{"formula": "cobalt (Co)", "sg": "P6_3/mmc", "case": "O at an interstitial site (O_i), ferromagnetic, most stable site, O next to 6 Co", "xc": "RPBE", "vibrational energy ħω of O in the fixed host (lowest of three modes) [meV]": 54, "vibrational energy ħω of O in the fixed host (middle of three modes) [meV]": 56, "vibrational energy ħω of O in the fixed host (highest of three modes) [meV]": 56}
{"formula": "TiAlN2", "sg": "I41/amd", "case": "O trapped at a vacancy of N, O next to 3 Al and 3 Ti", "xc": "r²SCAN", "vibrational energy ħω of O in the fixed host (lowest of three modes) [meV]": 40, "vibrational energy ħω of O in the fixed host (middle of three modes) [meV]": 55, "vibrational energy ħω of O in the fixed host (highest of three modes) [meV]": 59}
{"formula": "ruthenium aluminide (RuAl)", "sg": "Pm-3m", "case": "bound O–vacancy pair, with the vacancy on the Ru site,, O next to 2 Al and 3 Ru", "xc": "r²SCAN", "vibrational energy ħω of O in the fixed host (lowest of three modes) [meV]": 43, "vibrational energy ħω of O in the fixed host (middle of three modes) [meV]": 48, "vibrational energy ħω of O in the fixed host (highest of three modes) [meV]": 88}
{"formula": "Ni2Si", "sg": "Pnma", "case": "O migration by the interstitial mechanism, at the highest saddle for diffusion within the (001) plane, O next to 1 Si and 2 Ni", "xc": "r²SCAN", "vibrational energy ħω of O in the fixed host (lower of two modes across the path) [meV]": 62, "vibrational energy ħω of O in the fixed host (higher of two modes across the path) [meV]": 84}
{"formula": "gold (Au)", "sg": "Fm-3m", "case": "O at an interstitial site (O_i), most stable site, O next to 4 Au", "xc": "r²SCAN", "vibrational energy ħω of O in the fixed host (lowest of three modes) [meV]": 47, "vibrational energy ħω of O in the fixed host (middle of three modes) [meV]": 47, "vibrational energy ħω of O in the fixed host (highest of three modes) [meV]": 47}
{"formula": "Ti5Si3", "sg": "P63/mcm", "case": "O trapped at a vacancy of Ti, the lowest of the inequivalent Ti sites, O next to 5 Ti", "xc": "r²SCAN", "vibrational energy ħω of O in the fixed host (lowest of three modes) [meV]": 45, "vibrational energy ħω of O in the fixed host (middle of three modes) [meV]": 48, "vibrational energy ħω of O in the fixed host (highest of three modes) [meV]": 51}
{"formula": "Rh", "sg": "Fm-3m", "case": "O trapped at a vacancy, O next to 3 Rh", "xc": "r²SCAN", "vibrational energy ħω of O in the fixed host (lowest of three modes) [meV]": 51, "vibrational energy ħω of O in the fixed host (middle of three modes) [meV]": 51, "vibrational energy ħω of O in the fixed host (highest of three modes) [meV]": 52}
{"formula": "copper dialuminide (CuAl2)", "sg": "I4/mcm", "case": "bound O–vacancy pair, with the vacancy on the Cu site,, O next to 4 Al", "xc": "r²SCAN", "vibrational energy ħω of O in the fixed host (lowest of three modes) [meV]": 46, "vibrational energy ħω of O in the fixed host (middle of three modes) [meV]": 50, "vibrational energy ħω of O in the fixed host (highest of three modes) [meV]": 56}
{"formula": "platinum dialuminide (PtAl2)", "sg": "Fm-3m", "case": "bound O–vacancy pair, with the vacancy on the Pt site,, O next to 3 Al", "xc": "r²SCAN", "vibrational energy ħω of O in the fixed host (lowest of three modes) [meV]": 31, "vibrational energy ħω of O in the fixed host (middle of three modes) [meV]": 50, "vibrational energy ħω of O in the fixed host (highest of three modes) [meV]": 53}